anatase cell of 16 TiO2 units in which gadolinium replaces 1 of the titanium atoms and fluorine replaces 1 of the oxygen atoms, lowest arrangement found, stress-free, space group Pm / r2SCAN+rVV10 (remark: not checked against measurements; functionals give different space groups) / effective co-ordination number of gadolinium: 5.8 / maximum gadolinium offset with respect to its site in the ideal structure: 0.03 angstrom / maximum oxygen offset with respect to its site in the ideal structure: 0.41 angstrom / maximum fluorine offset with respect to its site in the ideal structure: 0.67 angstrom
Gd-doped antipolar orthorhombic Pbca HfO2 with 6.25% Gd on the cation sites and 1.56% charge-compensating O vacancies on the O sites, clamped to the polar phase's (111) plane at -1% biaxial strain, in its own lowest orientation, one quasi-random Hf30Gd2O63 cell / r2SCAN+rVV10 / ECN(Gd): 6.9 / average bond length of Gd: 2.306 angstrom / ECN(Hf): 6.7 / average bond length of Hf: 2.122 angstrom / ECN(O): 3.4 / average bond length of O: 2.127 angstrom
Pca2₁ HfO2 with 12.5% Gd on cation sites, compensated by vacancies on 3.12% of O sites, clamped to the polar phase's (001) plane at -2% biaxial strain, in its own lowest orientation, one quasi-random Hf28Gd4O62 cell / r2SCAN+rVV10 / ECN(Gd): 6.8 / average bond length of Gd: 2.314 angstrom / ECN(Hf): 6.5 / average bond length of Hf: 2.119 angstrom / ECN(O): 3.3 / average bond length of O: 2.133 angstrom
co-substituted antipolar Pbca-HfO2 with Gd at a cation fraction of 12.5% and F at an anion fraction of 6.25%, stress-free, one quasi-random Hf28Gd4O60F4 cell / r2SCAN+rVV10 / ECN(Gd): 6.9 / average bond length of Gd: 2.296 angstrom / ECN(Hf): 6.8 / average bond length of Hf: 2.134 angstrom / ECN(O): 3.4 / average bond length of O: 2.141 angstrom